Simulation summary

With HSE06, we obtain for As on N's site next to a vacancy of Ga in wurtzite GaN [P63mc] (charge -2, spin 1/2, about Cs symmetry, nucleus: Ga with 4 N at 1.94 to 1.95 Å, 5.41 Å from the atom with the most spin, mean of 2 alike) (remark: the isotropic part lacks core polarization) a smallest-magnitude principal value of the ⁶⁹Ga hyperfine tensor of 11.6 MHz, a gallium-69 hyperfine parameter along the principal axis of second-strongest coupling of 11.8 MHz and a largest-magnitude principal value of the ⁶⁹Ga hyperfine tensor of 16.0 MHz. With HSE06, we obtain for a complex of a vacancy on the gallium sublattice and oxygen-site fluorine in β-gallium sesquioxide [No. 12] (charge -1, spin 1/2, on the Ga site with 4 O at a mean 1.84 Å and the O site with 3 Ga at a mean 1.91 Å, about Cs symmetry, nucleus: Ga with 6 O at 1.91 to 2.09 Å, 1.97 Å from the atom with the most spin, mean of 2 alike) (remark: the isotropic part lacks core polarization) a smallest-magnitude principal value of the ⁶⁹Ga hyperfine tensor of -84.6 MHz, a gallium-69 hyperfine parameter along the principal axis of second-strongest coupling of -85.3 MHz and a largest-magnitude principal value of the ⁶⁹Ga hyperfine tensor of -87.1 MHz. Calculations on a complex of a vacancy on the gallium sublattice and indium-site tungsten in indium gallium zinc oxide [No. 10] (Ga and Zn ordered in rows, charge +1, spin 1/2, on the In site with 6 O at a mean 2.19 Å, about C1 symmetry, nucleus: Ga with 5 O at 1.81 to 2.15 Å, 2.15 Å from the atom with the most spin) with HSE06 (remark: not fully relaxed; the isotropic part lacks core polarization) yield a smallest-magnitude principal value of the ⁶⁹Ga hyperfine tensor of -45.9 MHz, a gallium-69 hyperfine parameter along the principal axis of second-strongest coupling of -46.2 MHz and a largest-magnitude principal value of the ⁶⁹Ga hyperfine tensor of -48.5 MHz.